Computed values

Calculations on Al4Ir2Mn (R-3m) with HSE12s yield an electronic density of states near the Fermi level (within about 0.2 eV) of 0.235 states/eV per atom, a spin polarization near the Fermi level of -35.55 % and a max. atomic spin moment m_s of 4.245 μ_B.

With BEEF-vdW, we obtain for RuTa5 (C2/m) ((001) biaxial strain, ε = -1%) an electronic density of states near the Fermi level (within about 0.2 eV) of 0.722 states/eV per atom.

With r2SCAN meta-GGA, we obtain for BiInZr6 (Pm-3) an electronic density of states near the Fermi level (within about 0.2 eV) of 1.280 states/eV per atom, a VRH shear modulus G of 37.31 GPa, a Hill-averaged Young's modulus of 99.74 GPa, a C11 of 186.0 GPa, a C12 of 59.68 GPa and a C44 of 25.84 GPa.

With DFT (PBEsol), we obtain for Ni2Mo3W3 (P4mm) (sheared by +1.5% between the [001] and [110] axes) an electronic density of states near the Fermi level (within about 0.2 eV) of 0.807 states/eV per atom, a strain energy of 1.545 meV per atom and a shear stress of 2.308 GPa.

With DFT (PBEsol), we obtain for Pd7Sb (Fm-3m) an electronic density of states near the Fermi level (within about 0.2 eV) of 1.187 states/eV per atom, a VRH shear modulus G of 44.32 GPa, a Hill-averaged Young's modulus of 123.5 GPa, a C11 of 222.6 GPa, a C12 of 177.6 GPa and a C44 of 69.60 GPa.

Calculations on AlFe2Ta (P4/mmm) (fixed VFe2Al cell) with TPSS yield an electronic density of states near the Fermi level (within about 0.2 eV) of 0.319 states/eV per atom and a mean Fermi velocity ⟨v_F⟩ of 2.824 10⁵ m/s.

Calculations on Ge4SiC5 (R3m) (at 8 GPa) with r²SCAN+rVV10 yield an electronic density of states near the Fermi level (within about 0.2 eV) of 0.163 states/eV per atom.

With DFT (PBEsol), we obtain for Ni4PtFe3 (Pmmm) (uniaxial strain ∥ [100]: +1%, transverse dimensions constant) an electronic density of states near the Fermi level (within about 0.2 eV) of 0.881 states/eV per atom, a spin polarization near the Fermi level of -58.81 %, a max. atomic spin moment m_s of 2.847 μ_B, a strain energy of 1.250 meV per atom and a uniaxial tensile stress (negative in compression) of 3.849 GPa.